DFT results

Calculations on SrPbSnTiO6 (I-4) (-0.75% biaxial strain in the (100) plane) with LDA yield a hole effective mass (harmonic mean over directions) of 1.308 mₑ, an E(ε) − E(0) of 1.606 meV/atom and a mean in-plane stress σ∥ (positive = tensile) of -2.603 GPa.
With PBEsol, we obtain for the bismuth copper sulfide BiCu3S3 (No. 148) (remark: doubtful) a hole effective mass (harmonic mean over directions) of 1.020 mₑ.
With mBJ, we obtain for NaZnCO3F (No. 187) (remark: doubtful) a hole effective mass (harmonic mean over directions) of 3.797 mₑ.
Calculations on SnPtS4 (P3m1) with PBE+D3(BJ) (remark: doubtful) yield a hole effective mass (harmonic mean over directions) of 1.299 mₑ.
With PBEsol, we obtain for AlBN2 (No. 115) (biaxially strained by -1% in the (110) plane) a hole effective mass (harmonic mean over directions) of 0.708 mₑ, an E(ε) − E(0) of 2.429 meV/atom and a mean in-plane stress σ∥ (positive = tensile) of -4.720 GPa.
With PBEsol, we obtain for the zirconium titanium oxide ZrTi3O8 (No. 3) a hole effective mass (harmonic mean over directions) of 2.184 mₑ.
Calculations on the yttrium gallium nitride YGaN2 (No. 166) with PBEsol yield a hole effective mass (harmonic mean over directions) of 0.668 mₑ, a modulus of rigidity (Hill average) of 46.29 GPa, a Hill-averaged Young's modulus of 128.3 GPa, a c11 of 320.3 GPa and a c12 of 146.4 GPa.
With PBEsol, we obtain for the sodium manganese arsenide NaMnAs (No. 129) (biaxially strained by -1.2% in the (110) plane) (remark: doubtful: the gap is so narrow that the bands may be inverted) a hole effective mass (harmonic mean over directions) of 0.377 mₑ.
Calculations on Rb2S3 (Cmc21) with PBE yield a hole effective mass (harmonic mean over directions) of 2.691 mₑ.
Calculations on GeScInS4 (R3m) with r2SCAN yield a hole effective mass (harmonic mean over directions) of 0.765 mₑ.
With PBE+D4, we obtain for Ga4TeSe3 (P3m1) (-0.75% uniaxial strain along [1-100]) a hole effective mass (harmonic mean over directions) of 0.152 mₑ.
With PBEsol, we obtain for Hf3SiO8 (Immm) (-0.75% biaxial strain in the (100) plane) a hole effective mass (harmonic mean over directions) of 1.679 mₑ, an E(ε) − E(0) of 1.809 meV/atom and a mean in-plane stress σ∥ (positive = tensile) of -3.148 GPa.
With PBE+D3(BJ), we obtain for CdI2-type hafnium disulfide (uniaxial strain ∥ [1-100]: -1%) a hole effective mass (harmonic mean over directions) of 0.643 mₑ, an E(ε) − E(0) of 0.939 meV/atom and a uniaxial stress σ (positive in tension) of -1.391 GPa.
With PBE, we obtain for the scandium gallium aluminum oxide Sc2GaAlO6 (No. 8) (remark: doubtful) a hole effective mass (harmonic mean over directions) of 2.529 mₑ.
With mBJ, we obtain for dipotassium sodium hexafluoroaluminate (No. 225) (remark: doubtful) a hole effective mass (harmonic mean over directions) of 5.385 mₑ.
Calculations on Rh2O3(II)-type indium(III) oxide with PBE (remark: doubtful) yield a hole effective mass (harmonic mean over directions) of 2.232 mₑ.